Simulation summary

Q: What does PET-OMat-S (machine-learned potential) give for HfZr$_{3}$O$_{8}$ in P$\bar{4}$2m (+1% biaxial strain in the (001) plane)?
A: The E$_{strained}$ − E$_{unstrained}$ is 3.812 meV atom⁻¹ and the mean biaxial stress (tension positive) is 5.223 GPa.

Task: estimate the MACE-MPA-0+D3(BJ) (machine-learned potential) result for gamma-trisilicon tetranitride (+1.8% shear strain between [001] and [110]).
Answer: E$_{strained}$ − E$_{unstrained}$ 2.956 meV atom⁻¹ and τ$_{shear}$ 6.292 GPa

Q: What does r²SCAN give for LaBiAl$_{2}$O$_{6}$ in I$\bar{4}$2m (+1.2% biaxial strain in the (001) plane)?
A: The E$_{strained}$ − E$_{unstrained}$ is 2.976 meV atom⁻¹ and the mean biaxial stress (tension positive) is 3.854 GPa.

Q: What does DFT-LDA give for MgHgS$_{2}$ in R3m (-1.2% biaxial strain in the (0001) plane)?
A: The E$_{strained}$ − E$_{unstrained}$ is 2.268 meV atom⁻¹ and the mean biaxial stress (tension positive) is -1.241 GPa.

Task: estimate the GGA-PBEsol result for Na$_{6}$S$_{5}$O in P3 (+2% uniaxial strain along [1-100], other dimensions held).
Answer: E$_{strained}$ − E$_{unstrained}$ 1.286 meV atom⁻¹ and σ$_{uniaxial}$ (tensile > 0) 0.967 GPa

Task: estimate the PET-OMat-S (machine-learned potential) result for La$_{2}$Co$_{3}$Cu$_{3}$ in Pmmm (-2.4% biaxial strain in the (001) plane).
Answer: E$_{strained}$ − E$_{unstrained}$ 7.959 meV atom⁻¹ and mean biaxial stress (tension positive) -3.392 GPa

Task: estimate the AM05 result for GeS in R3m (-0.75% biaxial strain in the (0001) plane).
Answer: E$_{strained}$ − E$_{unstrained}$ 0.821 meV atom⁻¹ and mean biaxial stress (tension positive) -0.852 GPa

Q: What does r²SCAN give for Ge$_{7}$Si in Cmm2 (+1% biaxial strain in the (001) plane)?
A: The E$_{strained}$ − E$_{unstrained}$ is 2.300 meV atom⁻¹ and the mean biaxial stress (tension positive) is 1.769 GPa.

Q: What does SevenNet-0 (machine-learned potential) give for barium metaantimonate (BaSb$_{2}$O$_{6}$) in P$\bar{3}$1m (+1.6% biaxial strain in the (0001) plane, other dimensions held)?
A: The E$_{strained}$ − E$_{unstrained}$ is 6.824 meV atom⁻¹ and the mean biaxial stress (tension positive) is 4.047 GPa.

Q: What does SevenNet-l3i5 (machine-learned potential) give for CoPtNi$_{2}$Al$_{4}$ in I4/mmm (-1% biaxial strain in the (001) plane)?
A: The E$_{strained}$ − E$_{unstrained}$ is 0.517 meV atom⁻¹ and the mean biaxial stress (tension positive) is -0.617 GPa.

Task: estimate the PET-OMat-S (machine-learned potential) result for a sheet of MoVS3Te (+2.4% biaxial strain in its plane).
Answer: E$_{strained}$ − E$_{unstrained}$ 13.28 meV atom⁻¹ and mean in-plane 2D stress (positive = tensile) 2.763 N/m

Q: What does MACE-MPA-0 (machine-learned potential) give for 27R-carborundum (+4.5% uniaxial strain along [0001], other dimensions held)?
A: The E$_{strained}$ − E$_{unstrained}$ is 33.14 meV atom⁻¹ and the σ$_{uniaxial}$ (tensile > 0) is 21.33 GPa.